First-principles data

DFT-r2SCAN run on amorphous InGaZnO4 of low density (5.24 g/cm³), O atom (bonded to 1 Ga and 3 Zn; 3.69 Å from the defect) at interstitial H (charge -1; as H on metal; nearest metals Ga at 1.5 Å, Ga at 2.8 Å, Zn at 3.0 Å, Ga at 3.1 Å and Zn at 3.7 Å) (remark: such values missed their lab check; a learned potential made the glass; usually not the lowest form at this charge) finished: quadrupole coupling C_Q of ¹⁷O = 2.44 MHz, field-gradient asymmetry η = 0.61